1. CaY4Se5 in R-3m: hybrid DFT (HSE06) calculated energy band gap 0.00 eV
2. Zr-Ru-Au compound Zr3Ru2Au in P4/mmm: DFT (r2SCAN) calculated energy band gap 0.00 eV